Calculated properties

r2SCAN+rVV10 predicts that a polar Pca2_1 Hf0.5Zr0.5O2(001) slab between the Ti faces of two TiN(111) electrodes shorted together (8 cation planes thick, ordered alloy, rock-salt TiN strained to fit the film, abrupt single-domain model, polarization counted from cubic fluorite, with Ti in place of all the outermost cations at its top interface, polarized toward the top interface) (remark: not checked against measurements; sensitive to spin; the film became distorted at an interface; the reference film became distorted at an interface) has an electron barrier shift ΔΦ_e at the upper interface (nonstoichiometric minus stoichiometric) of 0.11 eV. LDA on r2SCAN+rVV10 geometries gives a shorted capacitor of polar (Pca21) Hf0.5Zr0.5O2 (001) between W(110) electrodes (8 cation planes thick, ordered alloy, bcc W strained to fit the film, abrupt single-domain model, polarization counted from cubic fluorite, with 1/2 F added for each outermost cation at its top interface, polarized away from the top interface) (remark: not checked against measurements) an electron barrier shift ΔΦ_e at the upper interface (nonstoichiometric minus stoichiometric) of -0.16 eV. RPBE on r2SCAN+rVV10 geometries predicts that an orthorhombic (Pca2_1) Hf0.5Zr0.5O2(111) ferroelectric capacitor with Ru(0001) electrodes at zero bias (6 cation planes thick, ordered alloy, hcp Ru strained to fit the film, abrupt single-domain model, polarization counted from cubic fluorite, with 1/2 O removed for each outermost cation at its top interface, polarized away from the top interface) (remark: not checked against measurements) has an electron barrier shift ΔΦ_e at the upper interface (nonstoichiometric minus stoichiometric) of -0.20 eV. LDA on r2SCAN+rVV10 geometries gives an orthorhombic (Pca2_1) Hf0.5Zr0.5O2(001) ferroelectric capacitor with Mo(110) electrodes at zero bias (8 cation planes thick, ordered alloy, bcc Mo strained to fit the film, abrupt single-domain model, polarization counted from cubic fluorite, with Ta in place of all the outermost cations and 1/2 O added for each outermost cation at its top interface, polarized away from the top interface) (remark: not checked against measurements) an electron barrier shift ΔΦ_e at the upper interface (nonstoichiometric minus stoichiometric) of 0.38 eV. LDA on r2SCAN+rVV10 geometries predicts that a tetragonal BaTiO3(001) film (space group P4mm) between two short-circuited RuO2-terminated SrRuO3(001) electrodes (17 cation planes thick, ending in BaO, cubic perovskite SrRuO3 strained to fit the film, abrupt single-domain model, with La in place of all the outermost cations at its top interface, polarized away from the top interface) (remark: not checked against measurements; sensitive to spin; a band edge is near the Fermi level in r2SCAN+rVV10, so carriers may spill into the film; sensitive to spin in the reference capacitor) has an electron barrier shift ΔΦ_e at the upper interface (nonstoichiometric minus stoichiometric) of -0.57 eV. PBEsol on r2SCAN+rVV10 geometries predicts that a shorted capacitor of tetragonal (P4mm) PbTiO3 (001) between Pt(001) electrodes (17 cation planes thick, ending in PbO, fcc Pt strained to fit the film, abrupt single-domain model, with La in place of all the outermost cations at its top interface, polarized toward the top interface) (remark: not checked against measurements; carriers spilled into the film in r2SCAN+rVV10, so barriers and fields reflect a pinned band edge, not the interface) has an electron barrier shift ΔΦ_e at the upper interface (nonstoichiometric minus stoichiometric) of -1.13 eV. RPBE on r2SCAN+rVV10 geometries predicts that a wurtzite Al0.67Sc0.33N(0001) film sandwiched between two Al(111) electrodes under short-circuit boundary conditions (8 cation planes thick, ordered alloy with zigzag chains of the rarer cation, fcc Al strained to fit the film, abrupt single-domain model, with 1 N added for each outermost cation at its top interface, polarized away from the top interface) (remark: not checked against measurements; an electrode reconstructed; an electrode reconstructed in the reference capacitor) has an electron barrier shift ΔΦ_e at the upper interface (nonstoichiometric minus stoichiometric) of 0.50 eV. LDA on r2SCAN+rVV10 geometries predicts that a shorted capacitor of wurtzite Al0.67Sc0.33N (0001) between Pt(111) electrodes (8 cation planes thick, ordered alloy with zigzag chains of the rarer cation, fcc Pt strained to fit the film, abrupt single-domain model, with 1/3 H added for each outermost cation at its top interface, polarized away from the top interface) (remark: not checked against measurements) has an electron barrier shift ΔΦ_e at the upper interface (nonstoichiometric minus stoichiometric) of 0.16 eV. PBEsol on r2SCAN+rVV10 geometries gives a tetragonal PbTiO3(001) film (space group P4mm) between two short-circuited SrO-terminated SrRuO3(001) electrodes (17 cation planes thick, ending in TiO2, cubic perovskite SrRuO3 strained to fit the film, abrupt single-domain model, with Hf in place of all the outermost cations at its top interface, polarized away from the top interface) (remark: not checked against measurements; sensitive to spin; carriers spilled into the film in r2SCAN+rVV10, so barriers and fields reflect a pinned band edge, not the interface; sensitive to spin in the reference capacitor; carriers spilled into the film in r2SCAN+rVV10, so barriers and fields reflect a pinned band edge, not the interface in the reference capacitor) an electron barrier shift ΔΦ_e at the upper interface (nonstoichiometric minus stoichiometric) of -0.37 eV.